[DFT-PBEsol] Al4Ti, film, in (100) orientation,, slab thickness ca. 11 Å, Miller indices {210} referred to the underlying cubic lattice: workfunction = 4.48 eV
[DFT (LDA)] SSeW (space group R3m): me* = 0.48 mₑ
[DFT-PBEsol] MgAgSb (space group I-4m2), S substituting for Sb, under +1.2% of biaxial strain in the (001) plane, 1 in 8: energy of substitution = 0.26 eV
[DFT-PBEsol] CrSiTe3 (chromium silicon telluride), nanosheet: ionization potential (IP) = 4.92 eV
[DFT-PBE] CdZnSeTe (space group P3m1), (11-20) surface, 4.3 Å film: CBM depth below vacuum = 3.31 eV
[MACE-MPA-0+D3(BJ) (machine-learned potential)] AsBrSb4Te4 (space group Cm), nanosheet, 2-layer slab: cleaving energy = 0.43 J m⁻²
[DFT-PBE] BaSi6N8 (space group Imm2): computed width of the largest electronic gap close to EF = 3.229 eV, computed E_gap (HOMO-LUMO) = 3.229 eV
[DFT (LDA)] ordered Ga0.2Al0.8As (space group R3m), germanium replacing arsenic (site 2 of 5), 1/15 substitution (remark: doubtful: it includes the strain energy of another functional's geometry): energy of substitution = 1.87 eV
[PET-MAD-S 1.6 (machine-learned potential)] Hg2S3Zn (space group Imm2): bulk modulus K = 60 GPa
[DFT-PBE] Ca4Sb2Se(11-20) slab (space group P-6m2), d_slab = 5.0 Å (remark: doubtful: it includes the strain energy of another functional's geometry): surface energy per unit area = 0.53 J m⁻²
[DFT-PBEsol] Ba2O16Zr7 (space group R-3), hafnium replacing zirconium (6-fold site), 1/7 substitution (remark: doubtful): energy of substitution = -0.41 eV
[r2SCAN+rVV10] ClCrO4Sr2 (space group Pbcm): largest local magnetic moment (spin contribution) = 0.744 Bohr magnetons
[optB88-vdW] ordered Zr0.5Ti0.5Si2(010) slab (space group Amm2), d_slab = 7.1 Å: workfunction = 4.56 eV
[DFT-PBEsol] Ta (tantalum metal) (space group Im-3m), (111)-oriented surface, d_slab = 4.7 Å: average nearest-neighbor distance = 2.589 Å, slab thickness between the outermost nuclei = 3.331 Å, minimum interatomic distance = 2.532 Å
[r2SCAN+rVV10] AuIn4(100) slab (space group C2/m), d_slab = 12.3 Å: workfunction = 4.21 eV
[DFT-PBEsol] Ga2InN4Sc (space group P3m1): formation energy from the elements = -0.65 eV atom⁻¹